DFT results

baddeleyite (ZrO2), N–La defect pair (N_O–La_Zr), charge +3, spin 1/2, on the O site with 3 Zr at a mean 2.09 Å, about C1 symmetry, nucleus: Zr with 7 O at 2.02 to 2.30 Å and 1 N at 2.58 Å, 2.58 Å from the atom with the most spin
functional: DD-PBE0 on HSE06 geometries
remark: the isotropic part is numerically unsure by about 3 MHz; the isotropic part lacks core polarization
⁹¹Zr isotropic hyperfine coupling constant: -11.9 MHz

HfZrO4 (space group #7), Y–La defect pair (Y_Zr–La_Hf), polar orthorhombic phase, Hf and Zr in alternate (001) planes, charge -1, spin 1/2, about C1 symmetry, nucleus: Zr with 7 O at 2.04 to 2.22 Å, 3.19 Å from the atom with the most spin
functional: HSE06
remark: this charge is never the stable one; the defect's images may have set the spin's place; the isotropic part is numerically unsure by about 3 MHz; the isotropic part lacks core polarization
⁹¹Zr isotropic hyperfine coupling constant: 5.77 MHz